Computed values

Compound  Symmetry  Theory  Result
TiMo5RuAg intermetallic  Pmm2, no. 25  r2SCAN  electronic density of states near the Fermi level (within about 0.2 eV) 0.876 states/eV per atom
tungsten molybdenum silicide (W2MoSi)  Ama2, no. 40  HSEsol  calculated band gap Eg 0.00 eV